{"formula": "cesium vanadium iodide (CsVI3)", "sg": "P6_3/mmc", "case": "(10-10) surface, 13.8 Å thick layer", "xc": "DFT-PBEsol", "remark": "not the ground state", "magnetization M [μB/atom]": 0.60}
{"formula": "Y4SiGeS2", "sg": "I-4m2", "case": "germanium-site arsenic (AsGe), 1-in-4 replacement", "xc": "DFT-PBEsol", "energy of substitution [eV]": -1.55}
{"formula": "yttrium gallium oxide (Y3GaO)", "sg": "Pm-3m", "case": "neutral antisite gallium on the yttrium sublattice (GaY), 40-atom simulation cell, with respect to the elemental phases", "xc": "DFT-PBEsol", "E_form [eV]": 1.44}
{"formula": "Hf3Zr3CN3", "sg": "P1", "case": "neutral Hf-on-Zr antisite (next to 2 C and 4 N), 30-atom cell", "xc": "HLE17", "electronic DOS in a window of about ±0.4 eV centered on the Fermi energy [states/eV per atom]": 0.588}
{"formula": "CdZn2SeTe2", "sg": "I-4m2", "xc": "DFT (LDA)", "calculated electronic band gap [eV]": 0.54}
{"formula": "Ti-Cu-Al compound Ti2Cu3Al", "sg": "Cmmm", "case": "(010) surface, 19.0 Å thick layer", "xc": "DFT-PBEsol", "E_vac − EF [eV]": 3.95}
{"formula": "Pd-Au-Zn compound Pd2AuZn6", "sg": "P-62m", "case": "neutral palladium monovacancy (VPd), 27-atom host supercell", "xc": "WC", "electronic DOS in a window of about ±0.4 eV centered on the Fermi energy [states/eV per atom]": 0.320}
{"formula": "Sc-Cu-Zn compound Sc5CuZn4", "sg": "P4/mmm", "xc": "DFT-r2SCAN", "E_f [eV/atom]": -0.39}
{"formula": "Zr6N6Te2S", "sg": "P-31m", "xc": "DFT-HSE06", "remark": "doubtful", "calculated electronic band gap [eV]": 0.24}
{"formula": "In3Al2P4As", "sg": "C2", "case": "(100) surface, 18.2 Å thick layer", "xc": "DFT-HSE06", "EA [eV]": 3.75}
{"formula": "uranium scandium sulfide (UScS3)", "sg": "Cmcm", "xc": "DFT-PBEsol", "electronic DOS in a window of about ±0.4 eV centered on the Fermi energy [states/eV per atom]": 1.307, "spin polarization near EF [%]": 81.81, "maximum local spin moment [μ_B]": 2.027}
{"formula": "AgAlS2", "sg": "P3m1", "case": "Bi substituting for Al, 1 in 9", "xc": "DFT (LDA)", "remark": "doubtful: it includes the strain energy of another functional's geometry", "energy of substitution [eV]": 2.59}
{"formula": "zinc diphosphide (ZnP2)", "sg": "Pna2_1", "xc": "PBEsol+D3(BJ)", "lowest zone-center optical phonon frequency (negative if imaginary) [cm-1]": 83.06}
{"formula": "GaAl7P4As4", "sg": "P1", "case": "neutral antisite arsenic on the phosphorus sublattice (AsP) (site 3 of 4), 32-atom simulation cell, with respect to the elemental phases", "xc": "DFT (LDA)", "remark": "doubtful: it includes the strain energy of another functional's geometry", "E_form [eV]": 0.22}
{"formula": "delafossite AgAlO2", "sg": "R-3m", "case": "Ga substituting for Al, 1 in 7", "xc": "DFT-HSE06", "remark": "doubtful: it includes the strain energy of another functional's geometry", "energy of substitution [eV]": 3.04}
{"formula": "rubidium nickel antimonide (Rb2NiSb2)", "sg": "Cmcm", "case": "(100) surface, 7.3 Å thick layer", "xc": "DFT-HSE06", "remark": "doubtful: it includes the strain energy of another functional's geometry", "surface energy σ [J m⁻²]": 0.15}
{"formula": "GeSi2", "sg": "Amm2", "case": "neutral silicon monovacancy (VSi) (site 4 of 4), 36-atom host supercell", "xc": "MS1", "calculated energy gap between occupied and unoccupied states [eV]": 0.042}
{"formula": "In6GaPAs6", "sg": "Imm2", "xc": "r²SCAN50", "calculated maximum gap around the Fermi energy [eV]": 2.568, "calculated energy gap between occupied and unoccupied states [eV]": 2.568}
{"formula": "palladium gold silicide (Pd2AuSi4)", "sg": "R-3m", "xc": "TPSS", "electronic DOS in a window of about ±0.4 eV centered on the Fermi energy [states/eV per atom]": 0.318}
{"formula": "La-Ag-Ni-Ga compound La3Ag2NiGa3", "sg": "P-62m", "xc": "DFT-r2SCAN", "E_f [eV/atom]": -0.49}
{"formula": "PbSn5Te6", "sg": "C2/m", "case": "(010) surface, 20.1 Å film", "xc": "DFT (LDA)", "remark": "doubtful: the gap is so narrow that the bands may be crossed or inverted", "calculated electronic band gap [eV]": 0.07}
{"formula": "Pd-Pt-Sn compound Pd5PtSn8", "sg": "P2/m", "xc": "MACE-MPA-0 (machine-learned potential)", "polycrystalline shear modulus in the Voigt-Reuss-Hill approximation [GPa]": 23.02, "Young's modulus E in the Hill approximation [GPa]": 63.30, "highest phonon frequency at q = 0 for the cell used in the calculation [cm-1]": 180.9, "Pt3Sn4–Pd3Sn4 mixing energy (R-3m endmembers as reference) [meV/atom]": 1.107, "Poisson's ratio (Voigt–Reuss–Hill average)": 0.375, "polycrystalline longitudinal sound velocity [km s⁻¹]": 3.573}
{"formula": "MgZn3Se3Te", "sg": "P3m1", "case": "(11-20) surface, 8.2 Å film", "xc": "DFT-r2SCAN", "VBM depth below vacuum [eV]": 5.82}
{"formula": "geikielite (magnesium titanate)", "case": "magnesium-site barium (BaMg), 1-in-14 replacement", "xc": "DFT-PBEsol", "energy of substitution [eV]": 1.62}